First-principles data

compound, case, functional, remark, result
shorted metal-ferroelectric-metal structure of Pca2_1 Hf0.5Zr0.5O2(001) with Mo(110) as top and bottom electrodes, "8 cation planes thick, ordered alloy, bcc Mo strained to fit the film, abrupt single-domain model, polarization counted from cubic fluorite, with 1/2 O removed for each outermost cation at its top interface, polarized away from the top interface", PBEsol on r2SCAN+rVV10 geometries, the same calculation in HSE06 missed its lab check, electron barrier (interface that the polarization points away from) 1.26 eV; electron barrier (interface that the polarization points toward) 1.21 eV; hole barrier (interface that the polarization points away from) 2.79 eV; hole barrier (interface that the polarization points toward) 2.83 eV
"w-Al0.67Sc0.33N(0001) capacitor (Al(111) electrodes, shorted, V = 0)", "8 cation planes thick, ordered alloy with zigzag chains of the rarer cation, fcc Al strained to fit the film, abrupt single-domain model, with 1 N added for each outermost cation at its top interface, polarized toward the top interface", RPBE on r2SCAN+rVV10 geometries, "the same calculation in HSE06 missed its lab check; an electrode reconstructed; a band edge is near the Fermi level in r2SCAN+rVV10, so carriers may spill into the film", electron barrier (interface that the polarization points away from) 0.61 eV; electron barrier (interface that the polarization points toward) -0.03 eV; hole barrier (interface that the polarization points away from) 2.21 eV; hole barrier (interface that the polarization points toward) 2.85 eV
short-circuited metal-ferroelectric-metal capacitor of P4mm BaTiO3(001) with RuO2-terminated SrRuO3(001) as the metal, "17 cation planes thick, ending in BaO, cubic perovskite SrRuO3 strained to fit the film, abrupt single-domain model, with La in place of all the outermost cations at its top interface, polarized away from the top interface, reached by spontaneous reversal from the opposite polarity", TASK on r2SCAN+rVV10 geometries, "the same calculation in HSE06 missed its lab check; sensitive to spin; a band edge is near the Fermi level in r2SCAN+rVV10, so carriers may spill into the film", electron barrier (interface that the polarization points away from) 0.51 eV; electron barrier (interface that the polarization points toward) 0.24 eV; hole barrier (interface that the polarization points away from) 2.11 eV; hole barrier (interface that the polarization points toward) 2.38 eV
"w-Al0.67Sc0.33N(0001) capacitor (Pt(111) electrodes, shorted, V = 0)", "8 cation layers thick, ordered alloy with minority cations in zigzag chains, fcc Pt strained to match the film, abrupt interfaces, single domain", PBEsol in Quantum ESPRESSO on r2SCAN+rVV10 geometries, the same calculation in HSE06 missed its lab check, electron barrier (interface that the polarization points away from) 1.56 eV; electron barrier (interface that the polarization points toward) 1.89 eV; hole barrier (interface that the polarization points away from) 1.30 eV; hole barrier (interface that the polarization points toward) 0.98 eV
a shorted capacitor of tetragonal (P4mm) BaTiO3 (001) between Co-ended CoAl(001) electrodes, "17 cation planes thick, ending in TiO2, CsCl-type CoAl strained to fit the film, abrupt single-domain model", PBEsol with a finer k-mesh on r2SCAN+rVV10 geometries, "the same calculation in HSE06 missed its lab check; carriers spilled into the film in r2SCAN+rVV10, so barriers and fields reflect a pinned band edge, not the interface", electron barrier (interface that the polarization points away from) 0.43 eV; electron barrier (interface that the polarization points toward) -0.11 eV; hole barrier (interface that the polarization points away from) 1.38 eV; hole barrier (interface that the polarization points toward) 1.92 eV
FE ZrO2(111) (Pca2_1) between V-terminated VN(111) plates with no voltage across them, "NaCl-type VN strained onto a film of 6 cation planes, sharp-interface monodomain model, polarization relative to the cubic CaF₂-type structure", RPBE on r2SCAN+rVV10 geometries, the same calculation in HSE06 missed its lab check; the electrode is strained by up to 6.5%; an electrode reconstructed; the film became distorted at an interface, electron barrier (interface that the polarization points away from) 0.62 eV; electron barrier (interface that the polarization points toward) 0.91 eV; hole barrier (interface that the polarization points away from) 3.29 eV; hole barrier (interface that the polarization points toward) 3.00 eV
shorted metal-ferroelectric-metal structure of Pca2_1 Hf0.5Zr0.5O2(001) with W(110) as top and bottom electrodes, "thickness: 8 cation planes, alloy: ordered, electrodes: bcc W strained to the film, model: abrupt, single-domain, P reference: cubic fluorite, top interface: 100% La on the outermost cation sites and 1/2 O removed per site, P direction: bottom to top", HSE06 band edges on the r2SCAN+rVV10 line-up, this method missed its lab check, electron barrier (interface that the polarization points away from) 1.91 eV; electron barrier (interface that the polarization points toward) 1.96 eV; hole barrier (interface that the polarization points away from) 3.84 eV; hole barrier (interface that the polarization points toward) 3.79 eV
shorted capacitor of monoclinic (P21/c) Hf0.5Zr0.5O2 (001) between Ti-ended TiN(111) electrodes, "8 cation planes thick, ordered alloy, clamped to the polar phase's lattice, twofold axis a along the polar phase's long axis, rock-salt TiN strained to fit the film, abrupt single-domain model", RPBE on r2SCAN+rVV10 geometries, the same calculation in HSE06 missed its lab check, electron barrier (mean of both interfaces) 0.45 eV; hole barrier (mean of both interfaces) 3.50 eV
T-phase (P4mm) PbTiO3 (001) layer between two grounded Pt (001) contacts, "17 cation planes thick, ending in PbO, fcc Pt strained to fit the film, abrupt single-domain model, with Ca in place of all the outermost cations at its top interface, polarized away from the top interface", LDA on r2SCAN+rVV10 geometries, the same calculation in HSE06 missed its lab check, electron barrier (interface that the polarization points away from) 1.20 eV; electron barrier (interface that the polarization points toward) 0.76 eV; hole barrier (interface that the polarization points away from) 0.40 eV; hole barrier (interface that the polarization points toward) 0.85 eV
shorted metal-ferroelectric-metal structure of Pca2_1 Hf0.5Zr0.5O2(111) with Ru(0001) as top and bottom electrodes, "6 cation planes thick, ordered alloy, hcp Ru strained to fit the film, abrupt single-domain model, polarization counted from cubic fluorite, with 1/4 O removed for each outermost cation at its top interface, polarized toward the top interface", RPBE on r2SCAN+rVV10 geometries, the same calculation in HSE06 missed its lab check, electron barrier (interface that the polarization points away from) 1.60 eV; electron barrier (interface that the polarization points toward) 1.67 eV; hole barrier (interface that the polarization points away from) 2.53 eV; hole barrier (interface that the polarization points toward) 2.46 eV
a shorted capacitor of tetragonal (P4mm) PbTiO3 (001) between SrO-ended SrRuO3(001) electrodes, "17 cation planes thick, ending in TiO2, cubic perovskite SrRuO3 strained to fit the film, abrupt single-domain model, with Zr in place of all the outermost cations at its top interface, polarized toward the top interface", r2SCAN+rVV10, "the same calculation in HSE06 missed its lab check; sensitive to spin; a band edge is near the Fermi level in r2SCAN+rVV10, so carriers may spill into the film", electron barrier (interface that the polarization points away from) 1.78 eV; electron barrier (interface that the polarization points toward) 0.26 eV; hole barrier (interface that the polarization points away from) 0.19 eV; hole barrier (interface that the polarization points toward) 1.71 eV
"w-AlN(0001) capacitor (W(110) electrodes, shorted, V = 0)", "film: 12 cation layers, single domain, electrodes: BCC W strained to film, interfaces: abrupt", r2SCAN+rVV10, the same calculation in HSE06 missed its lab check, electron barrier (interface that the polarization points away from) 2.09 eV; electron barrier (interface that the polarization points toward) 2.97 eV; hole barrier (interface that the polarization points away from) 2.85 eV; hole barrier (interface that the polarization points toward) 1.98 eV